Computed values

| Formula | Symmetry | System | Theory | Remark | Result |
|---|---|---|---|---|---|
| Pbcn-HfO2 containing 12.5 at.% V (cation basis) and 6.25 at.% N (anion basis) | - | zero pressure, one Hf28V4O60N4 SQS | r²SCAN+rVV10 | not checked against measurements | calculated band-gap energy (counting any defect levels) 2.43 eV |
| rs-AlN with 16.7 cation% Be and 16.7 cation% Hf | - | zero pressure, one Al32Be8Hf8N48 SQS | DFT (r2SCAN) | the same calculation in HSE06 missed its lab check | calculated band-gap energy (counting any defect levels) 2.47 eV |
| perovskite SrTiO3 with 1 Sc and 1 Nb both substituting for Ti per 8 formula units | - | most stable configuration found, cell and ions fully relaxed, Cm symmetry | DFT-LDA | not checked against measurements; functionals give different space groups | calculated band-gap energy 1.79 eV |
| tetragonal Hf0.5Zr0.5O2 in P42/nmc with Si at 6.25% of the cation sites and uncompensated O vacancies at 3.12% of the O sites | - | zero pressure, one Hf15Zr15Si2O62 SQS | hybrid DFT (HSE06) | not checked against measurements; the tetragonal cell is distorted, and is tetragonal only on average | calculated band-gap energy (counting any defect levels) 1.79 eV |
| polar orthorhombic (Pca21) ZrO2 with In on 3.12% of the cation sites and Nb on 3.12% of the cation sites | - | stress-free, one Zr30InNbO64 SQS, homogeneous ferroelectric reversal along the tetragonal-mediated path | HSE06 on r²SCAN+rVV10 geometries | - | calculated band-gap energy (at the transition state) 4.88 eV |
| ScI3 | R-3 | - | r²SCAN+rVV10//rev-vdW-DF2 | on a k-mesh that can miss the band edges | calculated band-gap energy 2.34 eV |
| layered hexagonal (held flat) GaN with B on 25% of the cation sites | - | stress-free, one quasi-random Ga36B12N48 cell | HSE06 on r²SCAN+rVV10 geometries | this method missed its lab check | calculated band-gap energy (counting any defect levels) 3.39 eV |
| tetragonal (P42/nmc) Hf0.5Zr0.5O2 with Ba on 3.12% of the cation sites and compensating vacancies on 1.56% of the O sites | - | clamped to the polar phase's (111) plane at -2% biaxial strain, in its own lowest orientation, one quasi-random Zr16Hf15BaO63 cell | r²SCAN+rVV10 | not checked against measurements; the tetragonal cell is distorted, and is tetragonal only on average | calculated band-gap energy (counting any defect levels) 4.49 eV |
| Si-doped antipolar orthorhombic Pbca Hf0.5Zr0.5O2 with 6.25% of the cation sites occupied by Si | - | zero pressure, one Hf15Zr15Si2O64 SQS | HSE06 on r²SCAN+rVV10 geometries | not checked against measurements | calculated band-gap energy (counting any defect levels) 5.29 eV |
| Mg+Ta co-substituted HfO2 with the tetragonal P42/nmc structure (cation-site fractions: 6.25% Mg, 12.5% Ta) | - | zero pressure, one Hf26Ta4Mg2O64 SQS | hybrid DFT (HSE06) | not checked against measurements; the tetragonal cell is distorted, and is tetragonal only on average | calculated band-gap energy (counting any defect levels) 5.39 eV |
| wurtzite AlN with 8.33% Hf on the cation sublattice and 8.33% C on the anion sublattice | - | zero stress, single Al44Hf4C4N44 SQS, homogeneous polarization switching via the nonpolar h-BN-like phase | HSE06 on r²SCAN+rVV10 geometries | - | calculated band-gap energy (at the transition state) 3.48 eV |
| ZnO, layered hexagonal structure, planar layers (constrained) | - | in-plane lattice fixed to that of wurtzite (0001) at -2% biaxial strain | r²SCAN+rVV10 | the same calculation in HSE06 missed its lab check | calculated band-gap energy 1.40 eV |